According to HSEsol, Sb7PS12 (Pm) (remark: doubtful: it includes the strain energy of another functional's geometry) has a mixing energy relative to Sb2S3 and P2S3 in the Pnma structure of 14.95 meV/atom.